Computed values

compound & symmetry & case & method & remark & result \\
\hline
Mn2CoAl & No. 216 & W on the Co site, 1/8 substitution & HSE06 & doubtful: the moment doesn't fit the electron count, so bands are partly filled on this k-mesh & calculated gap between filled and empty levels 0.000 eV; net spin moment of the cell 61.75 μB; largest spin moment on one atom 3.772 μB \\
SnGe2Si9 & No. 8 & neutral Sn self-interstitial, 36 atoms per supercell & DD-RSH-CAM & - & calculated gap between filled and empty levels 0.099 eV \\
HfPtGe & Pnma & Sn substituting for Ge, 1 in 8 & HSE06 & - & calculated gap between filled and empty levels 0.000 eV \\
ordered In0.5Al0.5N & No. 160 & As on the N site (next to 1 Al and 3 In), 1/16 substitution & HSE03 & - & calculated gap between filled and empty levels 0.178 eV \\
ordered AlP0.125As0.625Sb0.25 & No. 8 & neutral Al vacancy defect (site 5 of 8), 32 atoms per supercell & HSE06 & - & calculated gap between filled and empty levels 0.000 eV \\
ordered K0.5Na0.5AlSi & No. 99 & Ge on the Al site, 1/16 substitution & r²SCAN & - & calculated gap between filled and empty levels 0.000 eV \\
In2Al2PSb3 & Pm & Ge substituting for Sb (site 1 of 3), 1 in 12 & mBEEF & - & calculated gap between filled and empty levels 0.000 eV \\
GeSi11 & Fmm2 & neutral Si vacancy (site 7 of 8), 36-atom cell & HSE06 & doubtful: the moment doesn't fit the electron count, so bands are partly filled on this k-mesh & calculated gap between filled and empty levels 0.000 eV; net spin moment of the cell 1 μB; largest spin moment on one atom 0.186 μB \\
CrRuFeGe & No. 160 & neutral Ge vacancy defect, 32 atoms per supercell & PBEsol & - & calculated gap between filled and empty levels 0.000 eV \\
Pb4SnSe4Te & No. 8 & neutral Pb on the Se site (site 2 of 4), 30 atoms per supercell & HSE06 & - & calculated gap between filled and empty levels 0.000 eV \\
In2GaSb3 & No. 4 & Cd on the Ga site, 1/4 substitution & r2SCAN+D3(BJ)-ATM & - & calculated gap between filled and empty levels 0.000 eV \\
TiMnRhSn & F-43m & Cd substituting for Mn, 1 in 8 & r2SCAN+rVV10 & doubtful: the moment doesn't fit the electron count, so bands are partly filled on this k-mesh & calculated gap between filled and empty levels 0.000 eV \\